First-principles data

interstitial O atom in the vicinity of the a-HfO2/a-InGaZn4O7 interface, 1.2 Å into the amorphous HfO2 from interface 1, bonded to 2 O at charge +2, bonded to 2 Hf + 1 Zn at charge -2
functional: TASK
remark: one site in one model; one charge is only metastable; the glass itself may hold the carrier; the defect moves or rebonds away from this site; the same calculation in HSE06 missed its lab check
defect level (+1/0) above E_V of a-InGaZn4O7: -0.28 eV